With HISS, we obtain for an In-on-P antisite defect (In$_{P}$) in zinc-blende InP (F$\bar{4}$3m) (spin-polarized, total moment 2 μB at charge state 0 and 1 μB at charge state -1) (remark: such barriers missed their lab check, and real ones can be far lower) a Marcus electron-capture barrier, q = 0 of 0.08 eV and an E$_{b}$ (Marcus), hole capture, q = -1 of 0.68 eV.
With HISS, we obtain for H in an interstitial position neighboring a C substitutional on O (H$_{i}$–C$_{O}$) in β-Ga$_{2}$O$_{3}$ (C2/m) (O site with Ga coordination number 3 and average bond distance 1.91 Å, supercell moment 0 μB for charge +1, 1 μB for charge 0, metastable atomic arrangement for charge +1) (remark: a lower electronic state was found; one charge is never the lowest (negative U); one vibration describes it poorly; the host also self-traps holes; from an extrapolated curve; such barriers missed their lab check, and real ones can be far lower) an E$_{b}$ (Marcus), hole capture, q = 0 of 0.00 eV.
With DD-r2SCAN, we obtain for a F substitutional on As (F$_{As}$) in zinc-blende GaAs (spin-polarized, total moment 0 μB at charge state +2 and 1 μB at charge state +1) (remark: one charge is never the lowest (negative U); other motions may carry the capture; such barriers missed their lab check, and real ones can be far lower) a Marcus electron-capture barrier, q = +2 of 0.02 eV.
Calculations on substitutional In neighboring substitutional C (In$_{Si}$–C$_{Si}$) in diamond cubic Si (spin-polarized, total moment 1 μB at charge state 0 and 0 μB at charge state -1) with HISS (remark: from an extrapolated curve; such barriers missed their lab check, and real ones can be far lower) yield a Marcus electron-capture barrier, q = 0 of 1.78 eV, a hole capture barrier E$_{b}$ (classical, CCD, initial charge state q = -1) of 0.00 eV and an E$_{b}$ (Marcus), hole capture, q = -1 of 0.00 eV.
Calculations on an Al substitutional on C (Al$_{C}$) in 4H-SiC (P6$_{3}$mc) (at the h site of C, total magnetic moment 2 μ_B for q = +1 and 1 μ_B for q = 0) with DFT-r2SCAN (remark: the same atoms are lower as another defect; the spin is unsure; such barriers missed their lab check, and real ones can be far lower) yield a Marcus electron-capture barrier, q = +1 of 1.14 eV and an E$_{b}$ (Marcus), hole capture, q = 0 of 0.31 eV.
With DFT-r2SCAN, we obtain for a W substitutional on Al (W$_{Al}$) in wurtzite AlN (P6$_{3}$mc) (spin-polarized, total moment 2 μB at charge state +1 and 3 μB at charge state 0) (remark: the spin is unsure; the carrier changes its orbital on the way; such barriers missed their lab check, and real ones can be far lower) a Marcus electron-capture barrier, q = +1 of 0.04 eV and an E$_{b}$ (Marcus), hole capture, q = 0 of 1.65 eV.
Calculations on W on Hf's site next to interstitial H in HfZrO4 (Pc) (net spin 1 μB at charge +2 and 2 μB at charge +1, in a metastable form at charge +2) with DD-r2SCAN (remark: the pair isn't bound at some charges; the host also self-traps holes; such barriers missed their lab check, and real ones can be far lower) yield an E$_{b}$ (Marcus), hole capture, q = +1 of 1.55 eV.
With HISS, we obtain for a N vacancy (V$_{N}$) in h-BN (P6$_{3}$/mmc) (spin-polarized, total moment 0 μB at charge state +1 and 1 μB at charge state 0) (remark: other motions may carry the capture; such barriers missed their lab check, and real ones can be far lower) a Marcus electron-capture barrier, q = +1 of 0.59 eV.
Calculations on a P interstitial (P$_{i}$) in cubic GaP (spin magnetic moments of 0 and 1 μB in charge states +1 and 0, respectively, metastable in charge state 0) with DFT-HSE06 (remark: other motions may carry the capture; the carrier changes its orbital on the way; such barriers missed their lab check, and real ones can be far lower) yield a Marcus electron-capture barrier, q = +1 of 0.02 eV.